Simulation summary

With r2SCAN with HSE06 band edges, we obtain for substitutional iron on the gallium site in Ga2GeO5 (Cmcm) (remark: further charges may be stable) a (1-/0) thermodynamic transition level below the conduction band edge of 0.47 eV. With r2SCAN with HSE06 band edges, we obtain for an oxygen vacancy in NbLiO2 (R3m) (site 3a at 0 0 0.59) a (1-/0) thermodynamic transition level below the conduction band edge of 0.66 eV and a (2-/1-) thermodynamic transition level below the conduction band edge of 0.17 eV. Calculations on O vacancy in Li4TaNb3O12 (R3) (site 9b at 0.01 0.38 0.47) with r2SCAN with HSE06 band edges (remark: further charges may be stable) yield a (1+/2+) thermodynamic transition level below the conduction band edge of 0.79 eV and a (0/1+) thermodynamic transition level below the conduction band edge of 0.54 eV. With r2SCAN with HSE06 band edges, we obtain for V on Ti's site in Bi4Ti3O12 (Pc) (site 2a at 0.58 0.25 0.36) a (1-/0) thermodynamic transition level below the conduction band edge of 0.87 eV and a (2-/1-) thermodynamic transition level below the conduction band edge of 0.47 eV.